Simulation summary

r²SCAN+rVV10 predicts that Pr2PdBi4 [P-4m2] has a density of 9.86 g/cm^3, a decomposition energy ΔE$_{d}$ (compound minus competing phases) of 21 meV atom⁻¹ and an electronic density of states at the Fermi level N(E$_{F}$) of 0.46 per eV per atom.
r²SCAN+U+rVV10 gives CdNbOF$_{5}$·4H$_{2}$O [P2$_{1}$] a bulk modulus of 20 GPa.
HSE06, as a correction to r²SCAN+rVV10 predicts that the (110) surface of tetragonal InTlSe$_{2}$ [I4/mcm] (remark: about 1.2 eV more on a face of like energy) has an IP (HSE06, most stable facet) of 4.54 eV and an electron affinity (EA) from the HSE06 hybrid functional of 3.44 eV.
r²SCAN+rVV10 gives Sn$_{2}$RuMg [Cmcm] (remark: the magnetic order is undecided) a highest magnetic moment on any atom of 0.23 μ_B, a μ_0M_s of 0.03 T, an abs(P(E$_{F}$)) of 18 % and a FM stabilisation energy against the most favourable competing order of 0.0 meV per magnetic atom.
r²SCAN+rVV10 predicts that Ag$_{2}$Se [P2$_{1}$2$_{1}$2$_{1}$] has a density of 8.31 g/cm^3, a decomposition energy ΔE$_{d}$ (compound minus competing phases) of -68 meV atom⁻¹, a cohesive energy of 3.14 eV/atom and an electronic density of states at the Fermi level N(E$_{F}$) of 0.02 per eV per atom. In experiments on it, the density is 8.2 g/cm³ (orthorhombic) and the cohesive energy is 2.91 eV per atom (heats of formation).
r2SCAN gives GaRhNi [C2/m] a highest magnetic moment on any atom of 0.77 μ_B, a μ_0M_s of 0.19 T, an abs(P(E$_{F}$)) of 31 % and a FM stabilisation energy against the most favourable competing order of 26 meV per magnetic atom.
r2SCAN gives NaNi2Al9 [P6/mmm] (face: (1 0 0)) a (100) surface energy (lowest-energy termination) of 0.63 J m-2 and a work function of the most stable (100) termination of 2.62 eV.
r²SCANh gives Al$_{32}$Ge$_{15}$SiS$_{16}$ [P$\bar{4}$] a net spin moment of 0.0 μ_B/atom.
RPA, on RPBE's structures predicts that the (001) surface of IrNiTb$_{2}$ [P2$_{1}$/m] has a CO adsorption energy (RPA) of -1.68 eV.
r2SCAN predicts that double perovskite NbScSr$_{2}$O$_{6}$ [P2$_{1}$/c] has an optical dielectric constant of 4.51, a frequency of the softest optical mode at the Brillouin-zone center of 80 cm⁻¹ and a highest optical phonon frequency for q → 0 including the nonanalytic term of 814 cm⁻¹.
r2SCAN predicts that Cu in dilute solid solution in SnFe$_{8}$Hf$_{3}$ [R3m] has a copper heat of solution of 0.32 eV, a heat of solution of copper at its solubility limit of 0.36 eV, a Cu-induced volume change per dopant atom of 1.7 Å³ and a change in heat of solution ΔH$_{sol}$ on going from the elemental reference to saturation of 0.04 eV.
an optimally tuned hybrid (PBE-based, with a spin-orbit correction) predicts that Si$_{19}$Te$_{8}$ [R3c] has a min. direct gap minus E$_{g}$ (optimally tuned hybrid DFT) of 0.00 eV.
RPBE gives the (001) surface of ZrMoN [P4/nmm] a DFT-RPBE adsorption energy E$_{ads}$ of H of 0.60 eV.
r2SCAN predicts that the (11$\bar{2}$0) surface of Mn$_{2}$Ti [P6$_{3}$/mmc] has a surface energy σ of 2.0 J m-2.
r²SCAN+rVV10 gives PbFCl-type ZrOS a density of 5.64 g/cm^3, a decomposition energy ΔE$_{d}$ (compound minus competing phases) of 8 meV atom⁻¹ and a cohesive energy of 6.81 eV/atom. As measured, ZrOS (phase not stated) has a density of 4.87 g/cm³.
r2SCAN gives GaPtSc [Pnma] an elongation of the equilibrium crystal shape of 1.01, a flatness of the equilibrium crystal shape of 1.21, a proportion of the equilibrium particle surface occupied by the dominant facet type of 20 %, an average surface energy of the equilibrium crystal shape of 1.499 J m-2, a formation energy of a 5 nm nanoparticle of -0.949 eV/atom and an equilibrium crystal shape (ECS) sphericity Ψ of 0.95.
HSE06+D3 gives In2SnS [I-42d] a calculated direct gap E$_{g}$^dir of 0.45 eV, a calculated band gap in the presence of spin-orbit coupling of 0.36 eV, a density of 5.33 g/cm^3 and a decomposition energy ΔE$_{d}$ (compound minus competing phases) of 118 meV atom⁻¹.
r2SCAN predicts that orthorhombic SnAg$_{3}$ has a shear modulus μ of 26 GPa and an E-modulus of 72 GPa. When SnAg3 (Pmmn) is measured, the Young's modulus is 78.9 GPa (nanoindentation).
r²SCAN with spin-orbit coupling gives Mg16TeSe8S7 [I-42m] a r²SCAN spin-splitting energy ΔE at the VBM of 0.000 meV, a linear-in-k spin-splitting parameter of the valence band edge from r²SCAN of 0.02 eV Å, a relative weight of the Rashba component in the r2SCAN valence-band-edge spin texture of 0.00 %, a r2SCAN spin splitting at the conduction band minimum of 0.000 meV and a linear spin-splitting coefficient at the conduction band minimum (r2SCAN) of 0.00 eV Å.
r²SCAN+U gives TaCoCa$_{2}$O$_{6}$ [P2$_{1}$/c] a net spin moment of 0.0 μ_B/atom.
r2SCAN gives TaSr$_{2}$O$_{3}$N [Immm] a shear modulus μ of 86 GPa and an E-modulus of 217 GPa.
r2SCAN predicts that CuTaTi [P4/nmm] has a bulk modulus of 158 GPa.
r2SCAN gives the (120) surface of Mo$_{3}$Ti$_{3}$B$_{4}$ [Amm2] a surface energy σ of 3.3 J m-2.
HSE06 gives Bi$_{4}$Cs$_{2}$Se$_{7}$ [P2$_{1}$/m] a calculated direct gap E$_{g}$^dir of 1.25 eV and a calculated band gap in the presence of spin-orbit coupling of 0.67 eV.